{"compound": "amorphous InGaZnO4 (a-InGaZnO4)", "system": "O atom (bonded to 2 In and 2 Zn; 3.12 Å from the defect) at an O vacancy holding one H (charge -1; as H on metal; the missing O was bonded to 2 Ga and 1 Zn; nearest metals Ga at 1.9 Å, Zn at 2.5 Å, Ga at 2.9 Å, Ga at 3.1 Å and In at 3.6 Å)", "method": "LAK on r²SCAN geometries", "remark": "such values missed their lab check; a learned potential made the glass; metals trap two of the electrons, and in HSE06 such forms are almost never as stable as charge +1; includes a lasting rearrangement of the glass; the sign means little, as η is near 1", "electric quadrupole coupling constant C_Q of the O-17 nucleus [MHz]": -1.97}